| Formula | Space group | lab value | Method | Total magnetic moment per atom [μB per atom] |
|---|---|---|---|---|
| AsN2U2 | P-3m1 | - | r2SCAN meta-GGA | 0.60 |
| CrMg2N3 | Cmc21 | - | r2SCAN meta-GGA | 0.17 |
| MnAl2TeO8 | Cmmm | - | r2SCAN+U | 0.00 |
| Mg3MnTe4 | P-4m2 | - | r2SCAN+rVV10 | 0.00 |
| Ba5Ru2O10 | C2221 | - | r2SCAN meta-GGA | 0.00 |
| FeNa4O4 | P-1 | - | r2SCAN+U | 0.00 |
| MnO5V2 | Cmcm | - | r2SCAN+U | 0.00 |
| MgMnSi2O6 | C2/c | - | r2SCAN+U | 0.00 |
| Cl4GdLi | I41/a | - | r2SCAN meta-GGA | 1.17 |
| EuKNaNbO5 | P4/nmm | - | r2SCAN meta-GGA | 0.00 |
| FeMoO4Cl | P4/nmm | - | r2SCAN+U+rVV10 | 0.00 |
| CrFO4S | C2/c | - | r2SCAN+U | 0.00 |
| FeO8RuSr4 | Cmmm | - | r2SCAN+U | 0.00 |
| SrCo6O11 | P63/mmc | - | r2SCAN+U | 0.00 |
| CrMoO4 | Cmmm | - | r2SCAN+U | 0.67 |
| W3Mn20C6 | R-3m | - | r2SCAN meta-GGA | 0.00 |
| Sr2NbMoO6 | C2/m | - | r2SCAN+U | 0.00 |
| vesignieite BaCu3H2O10V2 | C2/m | - | r2SCAN meta-GGA | 0.00 |
| K2MnF4 | I4/mmm | - | r2SCAN+U | 0.00 |
| mariinskite (BeCr2O4) | - | - | r2SCAN+U | 0.00 |
| AsCrO3ScSr2 | P4/nmm | - | r2SCAN meta-GGA | 0.00 |
| Co2O12Y5 | P1 | - | r2SCAN+U | 0.00 |
| SSc2 | P4/nmm | - | r2SCAN meta-GGA | 0.12 |
| CuCr2Te4 | Fd-3m | saturation moment per atom = 0.704 μB (spinel, 4 K) | r2SCAN+rVV10 | 0.78 |